Formula  Symmetry  Theory  Magnetic moment [μB/atom]
CrRhCl6  C2  r2SCAN+U+rVV10  0.38
CuPd3F9  Cc  r²SCAN  0.00
C8H24Br3N4O4Pd  C2  r2SCAN+rVV10  0.00
Zn2PaBr8  C2/m  r2SCAN+rVV10  0.09
MnRuIrSi  F-43m  r²SCAN  0.00
Sc2VCo3  P63/mmc  r²SCAN  0.00
Ba3MgPu2O9  P-3m1  r2SCAN+U  0.00
C4H16Cl4CuN6  C2/c  r2SCAN+rVV10  0.00
Ra5AmO6  C2/m  r²SCAN  0.00
Al2CrS4  P-1  r²SCAN  0.00
Pt2IrO6  C2/m  r2SCAN+rVV10  0.00
Hf2FeP2  P63/mmc  r²SCAN  0.00